[GLLB-SC] CdHgZnS₃ (cadmium mercury zinc sulfide) [#8]: theoretical E_gap = 1.6 eV
[RPBE] bcc Fe(111) surface [#229], slab thickness = 4.0 Å (remark: doubtful: it includes the strain energy of another functional's geometry): surface energy γ = 2.4 J/m^2 [expt.: Fe (bcc, Im-3m): mean surface energy = 2.1 J/m²]
[PBE] HfMoC [P3m1]: C13 = 121.3 GPa, C33 = 384.1 GPa, C44 = 41.42 GPa
[GFN1-xTB (tight binding)] GeSi₂ [#44]: theoretical widest band gap in the vicinity of the Fermi level = 0.352 eV, theoretical ε(lowest unoccupied) − ε(highest occupied) = 0.352 eV
[PET-OMAD-S (machine-learned potential)] C₂PTa(11-20) surface [#160], slab thickness = 15.2 Å (remark: doubtful: the cells may differ in a second way, such as a distortion that only some of them made, so their differences needn't come from the stated change): surface energy γ = 1.6 J/m^2
[PBE] TiVO₄ (titanium vanadium oxide) [#119], (100) face, slab thickness = 3.8 Å: DOS near EF (about ±0.2 eV) = 0.567 states/eV per atom, spin polarization around the Fermi energy = 81.85 %, maximum local spin moment = 0.743 μ_B
[PET-OMAD-S (machine-learned potential)] MoGeSi [I4mm]: mean atomic volume = 14 Å3/atom
[PBE] LaOS(110) surface [#64], slab thickness = 8.0 Å: electron affinity (EA) = 1.7 eV
[WC] CdCl2-type Cl₂Mg, freestanding sheet, thickness of 2 layers: me* = 0.37 m0
[PBEsol] intermetallic Fe₂Ni₃ [#166]: formation energy from the elements = 0.0 eV/atom
[LDA] In₃GaAs₄ (indium gallium arsenide) [#160], Pb(Ga), substitution level 1/4: theoretical ε(lowest unoccupied) − ε(highest occupied) = 0.000 eV
[LDA (VWN)] SeTeW [#164], freestanding sheet, thickness of 2 layers: theoretical E_gap = 1.1 eV
[HSE06] BrClCuLi(11-20) surface [#156], slab thickness = 11.6 Å: VBM depth below vacuum = 6.6 eV
[LDA] NbSe₂ (niobium selenide) [#194], freestanding sheet, thickness of 3 layers: work function φ = 5.2 eV
[PBE] Si [#12], neutral V(Si) (site 4 of 4), 48 atoms per supercell (remark: doubtful: the moment doesn't fit the electron count, so bands are partly filled on this k-mesh): total spin moment per cell = 0.754 μ_B, maximum local spin moment = 0.129 μ_B
[MACE-MPA-0 (machine-learned potential)] Hf₃CoPd₂Ge₃ (hafnium cobalt palladium germanide) [#38]: mean atomic volume = 16 Å3/atom
[PBEsol] HfZrO₄ (hafnium zirconium oxide) [#7]: unit-cell edge length a = 5.113 Å, b-axis lattice constant = 5.193 Å, cell length c = 5.279 Å
[MACE-MPA-0 (machine-learned potential)] Ge₃Si₂Sn(100) surface [#119], H-terminated 6.1 Å slab: surface energy referenced to the bulk and molecular H₂ = 0.212 J/m^2
[PBEsol+D3(BJ)] KO3Cl, (010) film, about 11 Å thick, with S for the outermost O: theoretical direct gap Eg,dir = 3.470 eV
[PBE+D3(BJ)] HfNbS4 [P2/m]: mean atomic volume = 20 Å3/atom
[PBEsol] Ge₃N₈Si₂Sn [#6]: mean interatomic distance between silicon and its 4 nearest neighbouring atoms = 1.776 Å, mean interatomic distance between tin and its 4 nearest neighbouring atoms = 1.970 Å
[PW91] osbornite (NTi), (001) face, slab thickness = 12.7 Å: theoretical E_gap = 0.0 eV [expt.: bulk NTi (rock-salt (B1), Fm-3m): band gap = 0 eV (a metal, no gap)]
[TPSS] fluorite-type Al2Cu [Fm-3m], Ge substituting for Al, 6.25% Ge: DOS near EF (about ±0.4 eV) = 0.279 states/eV per atom
[r²SCAN] YAlN₂ (yttrium aluminum nitride) [#166]: unit-cell edge length a = 3.201 Å, cell length c = 15.42 Å
[PBE] FeNiSi₂ (iron nickel silicide) [#4], (001) face, slab thickness = 4.5 Å (remark: doubtful): surface energy γ = 1.6 J/m^2
[r²SCAN] In2CO [P3m1]: mean atomic volume = 16 Å3/atom
[MACE-MPA-0 (machine-learned potential)] intermetallic CoCu(11-20) surface [#187], slab thickness = 4.9 Å: surface energy γ = 1.8 J/m^2
[HSE06@PBE] BrClK₂(11-20) surface [#166], slab thickness = 4.5 Å: theoretical E_gap = 5.4 eV
[LDA] AlPb₂VO₆ (aluminum lead vanadium oxide) [#38], neutral Pb(Al), vs. pure elements, 40 atoms/cell: defect formation enthalpy ΔHf = 7.6 eV
[PBE] intermetallic PtMg₂ [#225], Sn(Mg), substitution level 1/16: DOS near EF (about ±0.4 eV) = 0.357 states/eV per atom
[PBEsol] PbSiGeC [I212121]: DOS near EF (about ±0.4 eV) = 0.140 states/eV per atom, energy of mixing ΔE_mix (reference states: PbSiGe₂ and PbSiC₂, both in space group P-4m2) = 104.1 meV atom⁻¹
[PBEsol] Ru₂HgSi (ruthenium mercury silicide) [#123], neutral Ru(Si), 32 atoms per supercell (remark: doubtful): DOS near EF (about ±0.4 eV) = 0.992 states/eV per atom